DFT results

Compound, Space group, System, Functional, Remark, Result
LaTi2Zn, P4/mmm, -, PBEsol+DMFT, -, highest long-lived on-site d-electron moment in the paramagnetic (PM) phase 0.274 Bohr magnetons; max. instantaneous d moment 1.729 Bohr magnetons; quasiparticle mass enhancement 1.227
ZrTiZn4, F-43m, (001) in-plane biaxial strain of +2.25%, PBEsol+DMFT, -, highest long-lived on-site d-electron moment in the paramagnetic (PM) phase 1.160 Bohr magnetons; max. instantaneous d moment 1.990 Bohr magnetons; quasiparticle mass enhancement 1.710
TiWN, Imma, -, PBEsol+DMFT, -, highest long-lived on-site d-electron moment in the paramagnetic (PM) phase 0.097 Bohr magnetons; max. instantaneous d moment 1.513 Bohr magnetons; quasiparticle mass enhancement 1.094
ReFePt, P3m1, -, PBEsol+DMFT, not the ground state, highest long-lived on-site d-electron moment in the paramagnetic (PM) phase 0.969 Bohr magnetons; max. instantaneous d moment 2.075 Bohr magnetons; quasiparticle mass enhancement 1.802
Pd2P, Fm-3m, -, PBEsol+DMFT, -, highest long-lived on-site d-electron moment in the paramagnetic (PM) phase 0.007 Bohr magnetons; max. instantaneous d moment 0.801 Bohr magnetons; quasiparticle mass enhancement 1.045
YNiSi, P4/nmm, -, PBEsol+DMFT, -, highest long-lived on-site d-electron moment in the paramagnetic (PM) phase 0.088 Bohr magnetons; max. instantaneous d moment 0.994 Bohr magnetons; quasiparticle mass enhancement 1.139
Ca2ZnNi2, Immm, (100) in-plane biaxial strain of -0.8%, PBEsol+DMFT, -, highest long-lived on-site d-electron moment in the paramagnetic (PM) phase 0.048 Bohr magnetons; max. instantaneous d moment 0.880 Bohr magnetons; quasiparticle mass enhancement 1.160
MnCoZn4, P4/mmm, -, PBEsol+DMFT, -, highest long-lived on-site d-electron moment in the paramagnetic (PM) phase 2.784 Bohr magnetons; max. instantaneous d moment 3.094 Bohr magnetons
TiPtSSe3, P3m1, -, PBEsol+DMFT, -, highest long-lived on-site d-electron moment in the paramagnetic (PM) phase 0.040 Bohr magnetons; max. instantaneous d moment 1.465 Bohr magnetons; quasiparticle mass enhancement 1.085
ilmenite-type MnGeO3, R-3, -, PBEsol+DMFT, -, highest long-lived on-site d-electron moment in the paramagnetic (PM) phase 4.847 Bohr magnetons; max. instantaneous d moment 4.862 Bohr magnetons
Co4Si, I4/m, -1% strain applied along the [001] axis, PBEsol+DMFT, -, highest long-lived on-site d-electron moment in the paramagnetic (PM) phase 0.462 Bohr magnetons; max. instantaneous d moment 1.499 Bohr magnetons; quasiparticle mass enhancement 1.797
Ni9Ga2Ge, P-3m1, -, PBEsol+DMFT, -, highest long-lived on-site d-electron moment in the paramagnetic (PM) phase 0.151 Bohr magnetons; max. instantaneous d moment 1.011 Bohr magnetons; quasiparticle mass enhancement 1.669
A15 V3Al, -, -, PBEsol+DMFT, -, highest long-lived on-site d-electron moment in the paramagnetic (PM) phase 0.471 Bohr magnetons; max. instantaneous d moment 1.947 Bohr magnetons; quasiparticle mass enhancement 1.424
ScCo4Zn, F-43m, +4.5% strain applied along the [111] axis, PBEsol+DMFT, -, highest long-lived on-site d-electron moment in the paramagnetic (PM) phase 0.606 Bohr magnetons; max. instantaneous d moment 1.523 Bohr magnetons; quasiparticle mass enhancement 2.023
VFeRhPt, Pmmm, -, PBEsol+DMFT, -, highest long-lived on-site d-electron moment in the paramagnetic (PM) phase 1.659 Bohr magnetons; max. instantaneous d moment 2.355 Bohr magnetons; quasiparticle mass enhancement 2.701
Sc2TiN, Immm, -, PBEsol+DMFT, -, highest long-lived on-site d-electron moment in the paramagnetic (PM) phase 0.166 Bohr magnetons; max. instantaneous d moment 1.567 Bohr magnetons; quasiparticle mass enhancement 1.101
Mn3V2O8, P-1, -, PBEsol+DMFT, -, highest long-lived on-site d-electron moment in the paramagnetic (PM) phase 4.794 Bohr magnetons; max. instantaneous d moment 4.816 Bohr magnetons
W3V, P4/mmm, -, PBEsol+DMFT, -, highest long-lived on-site d-electron moment in the paramagnetic (PM) phase 0.112 Bohr magnetons; max. instantaneous d moment 1.781 Bohr magnetons; quasiparticle mass enhancement 1.066
Fe2GeS4, I-42m, -, PBEsol+DMFT, -, highest long-lived on-site d-electron moment in the paramagnetic (PM) phase 3.542 Bohr magnetons; max. instantaneous d moment 3.625 Bohr magnetons
ferroelectric LiNbO3, R3c, -, PBEsol+DMFT, -, highest long-lived on-site d-electron moment in the paramagnetic (PM) phase 0.000 Bohr magnetons; max. instantaneous d moment 1.360 Bohr magnetons
Hf4TiS6Se4, P3m1, -, PBEsol+DMFT, -, highest long-lived on-site d-electron moment in the paramagnetic (PM) phase 0.021 Bohr magnetons; max. instantaneous d moment 1.432 Bohr magnetons
AuCd-type MoPt, -, under +2.4% shear between [010] and [001], PBEsol+DMFT, -, highest long-lived on-site d-electron moment in the paramagnetic (PM) phase 0.095 Bohr magnetons; max. instantaneous d moment 1.757 Bohr magnetons; quasiparticle mass enhancement 1.085
CoGe2, Fm-3m, -, PBEsol+DMFT, -, highest long-lived on-site d-electron moment in the paramagnetic (PM) phase 0.087 Bohr magnetons; max. instantaneous d moment 1.330 Bohr magnetons; quasiparticle mass enhancement 1.186
ScZrRuIr, F-43m, -, PBEsol+DMFT, -, highest long-lived on-site d-electron moment in the paramagnetic (PM) phase 0.061 Bohr magnetons; max. instantaneous d moment 1.452 Bohr magnetons; quasiparticle mass enhancement 1.059
Pb2TiNbO6, P4/mmm, -1% biaxial strain in the (001) plane, PBEsol+DMFT, -, highest long-lived on-site d-electron moment in the paramagnetic (PM) phase 0.169 Bohr magnetons; max. instantaneous d moment 1.453 Bohr magnetons; quasiparticle mass enhancement 1.215
Ca2MgCrO6, I4/m, -, PBEsol+DMFT, -, highest long-lived on-site d-electron moment in the paramagnetic (PM) phase 0.000 Bohr magnetons; max. instantaneous d moment 1.708 Bohr magnetons
WRuN2, P3m1, -, PBEsol+DMFT, -, highest long-lived on-site d-electron moment in the paramagnetic (PM) phase 0.105 Bohr magnetons; max. instantaneous d moment 1.570 Bohr magnetons; quasiparticle mass enhancement 1.080
D03-ordered Fe3Al, -, (111) in-plane biaxial strain of +3.6%, PBEsol+DMFT, -, highest long-lived on-site d-electron moment in the paramagnetic (PM) phase 2.356 Bohr magnetons; max. instantaneous d moment 2.640 Bohr magnetons
Ag3VTe4, P-43m, -, PBEsol+DMFT, -, highest long-lived on-site d-electron moment in the paramagnetic (PM) phase 0.163 Bohr magnetons; max. instantaneous d moment 1.826 Bohr magnetons
YNbP2, R-3m, fixed YHfP2 cell, PBEsol+DMFT, -, highest long-lived on-site d-electron moment in the paramagnetic (PM) phase 0.166 Bohr magnetons; max. instantaneous d moment 1.769 Bohr magnetons; quasiparticle mass enhancement 1.140
Ba2Sr4Ni2SO7, P-1, -, PBEsol+DMFT, -, highest long-lived on-site d-electron moment in the paramagnetic (PM) phase 1.873 Bohr magnetons; max. instantaneous d moment 1.915 Bohr magnetons
Ta4V3, P6/mmm, -, PBEsol+DMFT, -, highest long-lived on-site d-electron moment in the paramagnetic (PM) phase 0.189 Bohr magnetons; max. instantaneous d moment 1.861 Bohr magnetons; quasiparticle mass enhancement 1.131